We ran G0W0+BSE on SiSSe [Ima2] (at 6 GPa) and found that its binding energy of the first direct exciton is 0.313 eV and its RI at 589 nm (incl. excitons) is 2.486.
We ran PET-OMat-S (machine-learned potential) on Ti3Pt2Si [P4/mmm] and found that its Hill-averaged shear modulus G_H is 71.44 GPa, its Young's modulus E in the Hill approximation is 187.6 GPa, its elastic stiffness constant C11 is 296.6 GPa, its elastic stiffness constant C12 is 85.81 GPa, its elastic stiffness constant C13 is 117.8 GPa and its elastic stiffness constant C33 is 265.6 GPa.
When Pt2Cu2Al [I4/mmm] is calculated with r2SCAN, the lowest ω_opt(Γ) (< 0 if imaginary) is 76.61 cm⁻¹.
We ran LDA on tetragonal ordered AgCl₀.₇₅Br₀.₂₅ [I4̄2m] (under uniaxial strain of +1.5% in the [001] direction) and found that its calculated direct gap E_g,dir is 0.886 eV.
When rhombohedral Sn₂Ge₃SeTe₄ [R3m] ((112̄0) biaxial strain, ε = -0.8%) is calculated with r2SCAN+rVV10, the E_strain is 0.923 meV atom⁻¹ and the average of the two in-plane principal stresses (tension taken as positive) is -0.671 GPa.
We ran PBEsol on tetragonal Ag₂TeI₄ [I4/m] and found that its static ε_r is 11.6.
When CdPb3Se3Te [R3m] is calculated with HSE06, the calculated bandgap is 1.53 eV.
We ran r2SCAN+rVV10 on tetragonal LaScCo₄Ni₂C₂ [I4/mmm] and found that its ΔH_f is -0.02 eV/atom.
We ran r2SCAN on orthorhombic W₃Ru [Immm] and found that its density of states within about 0.2 eV of the Fermi energy is 0.764 states/eV per atom, its average Fermi velocity is 4.398 10⁵ m/s, its Drude plasma energy ħω_p averaged over directions is 5.979 eV and its ρ × λ (directional average) is 7.787 10⁻¹⁶ Ω m².
We ran GW (G0W0 from r2SCAN) on monoclinic lead niobate (PbNb₂O₆) [C2/m] and found that its calculated direct gap E_g,dir is 4.458 eV.
When hexagonal Ta₄Pt₃ [P6/mmm] is calculated with TPSS, the calculated bandgap is 0.00 eV.
When hexagonal RbNa₅H₆ [P6̄2m] is calculated with PBEsol, the calculated bandgap is 2.13 eV.